rhombohedral RbLuO₂(10-14) on top of cubic indium phosphide (110) by r2SCAN+rVV10 with HSE06 band edges → valence band discontinuity ΔEv (positive if higher in RbLuO₂) -0.626 eV, conduction band discontinuity ΔEc (positive if higher in RbLuO₂) 3.16 eV
In₀.₆₂₅Al₀.₂₅Ga₀.₁₂₅As₀.₈₇₅P₀.₁₂₅–indium phosphide heterointerface (substrate: InP(001)) by HSE06 with spin–orbit coupling → conduction band discontinuity ΔEc (positive if higher in InP) 0.0561 eV, valence band discontinuity ΔEv (positive if higher in In₀.₆₂₅Al₀.₂₅Ga₀.₁₂₅As₀.₈₇₅P₀.₁₂₅) 0.270 eV, computed energy gap of In₀.₆₂₅Al₀.₂₅Ga₀.₁₂₅As₀.₈₇₅P₀.₁₂₅ 1.06 eV, computed energy gap of InP 1.38 eV
film of cubic copper(110) on cubic yttrium dititanate (110), fit 2 by r2SCAN+rVV10 (remark: this method failed a lab check: work of separation) → separation work 1.02 J/m²
film of tetragonal Ba₂OTe(001) on tetragonal calcium hydride bromide (001) by r2SCAN+rVV10 → separation work 0.206 J/m², shortest interatomic distance across the interface 3.58 Å, interface dipole potential 0.0735 eV
film of hexagonal cobalt(10-11) on orthorhombic aluminum tetraoxycarbide (110) by r2SCAN+rVV10 (remark: this method failed a lab check: work of separation) → separation work 1.26 J/m²
MoSi2 on ZnSe(110) by r2SCAN with HSE06 band edges (remark: this method failed a lab check: a barrier's change between two contacts on one III–V crystal; this method failed a lab check: a barrier's change between two nitrides or other such compounds on Si or Ge) → electron Schottky barrier 0.976 eV, hole Schottky barrier 1.32 eV
orthorhombic RbO(011) on top of tetragonal scandium vanadate (101) by r2SCAN+rVV10 with HSE06 band edges → valence band discontinuity ΔEv (positive if higher in RbO) 2.53 eV, conduction band discontinuity ΔEc (positive if higher in RbO) 1.89 eV
film of hexagonal magnesium(10-10) on cubic TiRe(100) by r2SCAN+rVV10 → separation work 3.73 J/m², shortest interatomic distance across the interface 2.75 Å, CPD -0.947 eV
gold(111)/rock salt-type hafnium carbide (001) by r2SCAN+rVV10 → ideal work of separation (W_sep) 1.91 J/m², adhesion energy Wad (capped at twice the metal's surface energy) 1.91 J/m², wetting angle θ 55.9 deg, interface spacing 2.42 Å
film of orthorhombic Cu₃Sn(021) on cubic Na₃OCl(100) by r2SCAN+rVV10 (remark: this method failed a lab check: work of separation) → separation work 1.08 J/m²
rhombohedral RbNdSe₂(10-14) on top of cubic aluminum phosphide (110) by r2SCAN+rVV10 with HSE06 band edges (remark: 4f levels left out) → valence band discontinuity ΔEv (positive if higher in RbNdSe₂) 0.198 eV, conduction band discontinuity ΔEc (positive if higher in RbNdSe₂) 0.442 eV
rhombohedral barium hexafluorostannate (11-20) on top of rhombohedral alumina(0001) by r2SCAN+rVV10 with HSE06 band edges → valence band discontinuity ΔEv (positive if higher in BaSnF₆) -2.45 eV, conduction band discontinuity ΔEc (positive if higher in BaSnF₆) -2.89 eV
Fm-3m Ag(100) on I-4 Cu2ZnGeTe4(100), fit 3 by r2SCAN+rVV10 (remark: this method failed a lab check: work of separation) → separation work 1.07 J/m²
Im-3m V(110) on Im-3m W(110) by r2SCAN+rVV10 → separation work 5.97 J/m², shortest interatomic distance across the interface 2.49 Å, CPD 0.00828 eV
ZnTe/CdS0.4375Se0.5625 on ZnTe(001) by HSE06 with spin–orbit coupling → conduction band discontinuity ΔEc (positive if higher in CdS₀.₄₃₇₅Se₀.₅₆₂₅) -1.33 eV, valence band discontinuity ΔEv (positive if higher in ZnTe) 0.928 eV, computed energy gap of ZnTe 1.99 eV, computed energy gap of CdS₀.₄₃₇₅Se₀.₅₆₂₅ 1.59 eV
orthorhombic gold(III) oxide (110) on top of orthorhombic antimony trisulfide (101) by r2SCAN+rVV10 with HSE06 band edges → valence band discontinuity ΔEv (positive if higher in Au₂O₃) -0.931 eV, conduction band discontinuity ΔEc (positive if higher in Au₂O₃) -0.215 eV